Computed values

[r2SCAN+SOC] BaIr (R-3m), at 8 GPa: density of states within about 0.2 eV of the Fermi level = 0.680 states/eV per atom, largest spin moment on one atom = 0.008 μB
[GGA-PBEsol] orthorhombic SnCd₆S₃Te₄ (Imm2, no. 44): volume = 25.2 Å³/atom
[r²SCAN] tetragonal KTaP₂ (I4̄2d, no. 122) (remark: doubtful): static dielectric constant = 20.9
[r²SCAN] Ni4Ag (R-3m): bulk modulus = 179 GPa
[HSEsol] trigonal ZrSn₂SSe₅ (P3m1, no. 156), constrained to the TiSn₂SSe₅ lattice: calculated smallest direct gap = 1.474 eV
[PET-MAD-S 1.6+D3(BJ) (machine-learned potential)] trigonal In₃GaAl₂N₆ (P3m1, no. 156): bulk modulus = 171 GPa
[HSE] monoclinic MnFeCo₂Ni₆ (Pm, no. 6) (remark: doubtful: the cell isn't fully relaxed): volume = 12.0 Å³/atom
[MVS] monoclinic Cu₂HgCl₂Br₂ (C2, no. 5): electron effective mass = 0.34 m_e
[rigid-ion Morse (force field)] Zr3SnO8 (Immm): energy of mixing from SnO2 and ZrO2 in the P42/mnm structure = 2.310 meV/atom
[r²SCAN] rhombohedral Ba₂SrSc₄O₉ (R3̄m, no. 166) (remark: doubtful: the cell and its end members may not have kept one structure): energy of mixing from Ba3Sc4O9 and Sr3Sc4O9 in the R-3m structure = 13.71 meV/atom
[DFT-LDA] trigonal BeZn₂Te₃ (P3m1, no. 156), P = 1 GPa (remark: doubtful: the result may owe much to the strain of another method's geometry): calculated band gap = 1.61 eV
[GGA-PBEsol] monoclinic MgCdZn₂S₃Se (Cm, no. 8): static dielectric constant = 8.9